BaCdAu2Zn (F222) / optPBE-vdW / electronic density of states near the Fermi level (within about 0.4 eV): 0.443 states/eV per atom
Ru2N (Pnnm), on the lattice of Ru2C / HSE06 hybrid DFT / electronic density of states near the Fermi level (within about 0.4 eV): 0.595 states/eV per atom / maximum phonon frequency at Γ (simulation cell): 635.5 cm-1
In2ZnCu3Hf3Mg3 (Imm2) / BEEF-vdW / electronic density of states near the Fermi level (within about 0.4 eV): 0.360 states/eV per atom / MgHfCuZn–MgHfCuIn mixing energy (F-43m endmembers as reference): -6.564 meV per atom
Cu2Fe2Co (P2/m) / DFT (PBEsol) / electronic density of states near the Fermi level (within about 0.4 eV): 0.881 states/eV per atom / spin polarization near the Fermi level: -50.69 % / maximum phonon frequency at Γ (simulation cell): 294.0 cm-1 / maximum atom-resolved spin moment: 2.554 μB